Calculated properties

With r2SCAN, we obtain for GaH2Rb [#62] a frequency of the highest phonon mode of 1599 1/cm, an ω_LO,max at Γ of 1599 1/cm, an average phonon wavenumber of 513 1/cm, a Debye temperature from the mean phonon frequency of 984 K, a largest gap in the phonon spectrum of 632 1/cm and an E_ZPE of 95.4 meV per atom. Calculations on holes in Sr2ScAlO5 [Ima2] with HSE06 + spin-orbit coupling yield a Seebeck coefficient α for a doping density of 1e+18/cm³ at 600 K of 694 μV K⁻¹, a Seebeck coefficient α for a doping density of 1e+19/cm³ at 600 K of 496 μV K⁻¹, a Seebeck coefficient α for a doping density of 1e+20/cm³ at 600 K of 301 μV K⁻¹ and a Seebeck coefficient α for a doping density of 1e+21/cm³ at 600 K of 120 μV K⁻¹. Calculations on Tl2Mn(H2P2O7)2·2H2O [P-1] with r²SCAN+U yield a square root of the a-axis mean-square displacement of O at 298 K of 0.146 angstrom, a √⟨u_b²⟩ of O at 298 K of 0.167 angstrom and an rms thermal displacement of O atoms parallel to c at 298 K of 0.142 angstrom. Calculations on Cu(HSeO3)2 [P21/c] with r2SCAN yield a distance to the convex hull of 0.0 meV per atom, a cohesive energy (E_coh) of 3.65 eV atom⁻¹ and a crystal density of 3.83 g/cm³. Calculations on alpha-PbO2-type tin(IV) oxide (temperature: 300 K) with r2SCAN yield a cubic-to-harmonic force ratio in percent at classical thermal displacements of 13, a percent 4-phonon contribution to τ⁻¹ of heat-carrying phonons of 2 and a Wigner coherence term as a percentage of total κ_L of 1. Calculations on Ag2FeGaO4 [#164] (temperature: 600 K) with r²SCAN+U yield a median free path ℓ of the phonons that carry heat of 20 nm, a median group velocity v_g of the heat carriers of 3.6 km s⁻¹ and a thermal-conductivity-weighted median phonon lifetime of 5.4 ps. Calculations on InLiO8Rh4 [#216] with r2SCAN (remark: signs depend on the cell's orientation) yield an ionic contribution to the electro-optic coefficient r41 of -0.18 pm/V. Calculations on GeIn3O6 [#36] with r²SCAN + spin-orbit coupling (remark: The undoped crystal's own electrons and holes change the coefficient by 10 μV/K or more up to 10²¹ per cm³ at 300 K, up to 10²¹ at 600 K and up to 10²¹ at 900 K, and the second set's often at heavier doping and lower temperature too. Those values, of which some even have their sign reversed, hang on the overlap, and on giving electrons and holes the same relaxation time. r2SCAN can close a real gap. HSE06 gives these bands no gap) yield an intrinsic electrical conductivity in the a direction divided by the relaxation time at room temperature of 160 ×10¹⁸ per Ω m s, an intrinsic electrical conductivity in the a direction divided by the relaxation time at 600 K of 160 ×10¹⁸ per Ω m s, an intrinsic electrical conductivity in the a direction divided by the relaxation time at 900 K of 150 ×10¹⁸ per Ω m s, an undoped electrical conductivity over relaxation time along the b axis at room temperature of 170 ×10¹⁸ per Ω m s, an undoped electrical conductivity over relaxation time along the b axis at 600 K of 170 ×10¹⁸ per Ω m s and an undoped electrical conductivity over relaxation time along the b axis at 900 K of 170 ×10¹⁸ per Ω m s.